1. ScLuSe3 (R-3c): DFT (PBEsol) V/N 26 Å^3/atom